GeSi2C2Sn (space group Cm), (010) surface, 3.5 Å film | PET-OMat-S (machine-learned potential) | surface energy: 0.8 J/m^2
monoclinic ZrO₂, (001) face, 7.8 Å slab | DFT (LDA) (remark: doubtful: it includes the strain energy of another functional's geometry) | surface energy: 1.7 J/m^2 [observed: ZrO2 (monoclinic, P21/c): mean surface energy = 1.9 J/m² (surface enthalpy, derived from experimental data)]
CoFe (space group No. 166), (112̄0) face, 5.0 Å slab | MACE-MPA-0 (machine-learned potential) | surface energy: 2.3 J/m^2
PdRu₃ (space group No. 221), (111) face, 4.4 Å slab | r2SCAN+rVV10 | surface energy: 2.5 J/m^2
cadmoselite (CdSe), (112̄0) face, 8.6 Å slab | PET-OMAD-S (machine-learned potential) | surface energy: 0.3 J/m^2
TaNb3S8 (space group Cmmm), (100) surface, 8.5 Å film | PET-MAD-S 1.6 (machine-learned potential) | surface energy: 0.3 J/m^2
ordered AlP₀.₅Sb₀.₅ (space group No. 156), (112̄0) face, 4.1 Å slab | DFT-PBE (remark: doubtful: it includes the strain energy of another functional's geometry) | surface energy: 0.5 J/m^2
NbW (space group Cmmm), (010) surface, 9.0 Å film | WC (remark: doubtful: it includes the strain energy of another functional's geometry) | surface energy: 2.9 J/m^2
NiSi₂ (space group No. 225), (111) face, 9.3 Å slab | MACE-MPA-0 (machine-learned potential) | surface energy: 1.1 J/m^2
Hf₂VCN₂ (space group No. 44), (010) face, 4.4 Å slab | PET-OMat-S (machine-learned potential) (remark: not the ground state) | surface energy: 1.3 J/m^2
norsethite BaMgC₂O₆ (space group No. 166), (112̄0) face, 5.1 Å slab | DFT-PBE | surface energy: 0.7 J/m^2
Ge₂Sb₂Te₅ (space group No. 8), (010) face, 9.0 Å slab | DFT (r2SCAN) | surface energy: 0.2 J/m^2
B2 RuTi (space group No. 221), (110) face, 10.9 Å slab | PET-OMat-S (machine-learned potential) | surface energy: 2.5 J/m^2
PtNi₃ (space group No. 12), (100) face, 8.5 Å slab | DFT-PBEsol (remark: doubtful: it includes the strain energy of another functional's geometry) | surface energy: 2.4 J/m^2
γ-TiAl (space group No. 123), (110) face, 9.9 Å slab | DFT-PBEsol | surface energy: 1.8 J/m^2
w-BN (space group P63mc), (11-20) surface, 12.7 Å film | DFT (r2SCAN) (remark: doubtful: it includes the strain energy of another functional's geometry) | surface energy: 2.4 J/m^2
ZnInAlS4 (space group R3m), (11-20) surface, 9.9 Å film | DFT-PBE | surface energy: 0.3 J/m^2
PdNi₂ (space group No. 164), (112̄0) face, 6.5 Å slab | MEAM (force field) | surface energy: 1.7 J/m^2
CrTiHfN₃ (space group No. 107), (110) face, 6.5 Å slab | DFT-PBEsol | surface energy: 1.4 J/m^2
rock-salt SrS (space group No. 225), (110) face, 12.9 Å slab | PET-OMAD-S+D3(BJ) (machine-learned potential) | surface energy: 1.2 J/m^2
LiGaS2 (space group Pmn21), (100) surface, 17.1 Å film | DFT-PBEsol | surface energy: 0.4 J/m^2
LiSbF₂Br₂ (space group No. 31), (100) face, 5.9 Å slab | DFT-PBEsol | surface energy: 0.2 J/m^2
α-Co (space group No. 194), (0001) face, 7.9 Å slab | EAM (force field) | surface energy: 2.0 J/m^2 [observed: Co (β (HCP), P63/mmc): mean surface energy = 2.1 J/m²]
palladosilicide (Pd₂Si), (101̄0) face, 5.6 Å slab | PET-OMAD-S (machine-learned potential) | surface energy: 1.7 J/m^2
FeGa₃ (space group No. 136), (100) face, 9.3 Å slab | PET-OMat-S+D3(BJ) (machine-learned potential) | surface energy: 1.9 J/m^2
CoNiSi4 (space group R-3m), (11-20) surface, 7.6 Å film | DFT-PBE | surface energy: 1.5 J/m^2
hexagonal close-packed Ge, (0001) face, 10.0 Å slab | PET-OMat-S (machine-learned potential) | surface energy: 0.3 J/m^2 [observed: Ge (Fd-3m): surface energy = 1.06 J/m² ({111} implied)]
W₂MoSi₆ (space group No. 69), (001) face, 20.4 Å slab | PET-OMAD-S (machine-learned potential) | surface energy: 2.2 J/m^2
hexagonal CdS, (101̄0) face, 7.1 Å slab | DFT-PBEsol | surface energy: 0.4 J/m^2
Sc3InAlN5 (space group I4mm), (110) surface, 8.9 Å film | DFT-PBE (remark: doubtful: it includes the strain energy of another functional's geometry) | surface energy: 0.8 J/m^2
Mg₅ZnO₆ (space group No. 12), (100) face, 12.8 Å slab | DFT (LDA) (remark: doubtful: it includes the strain energy of another functional's geometry) | surface energy: 1.2 J/m^2
CoSbO₄ (space group No. 74), (110) face, 8.4 Å slab | DFT-PBEsol | surface energy: 1.1 J/m^2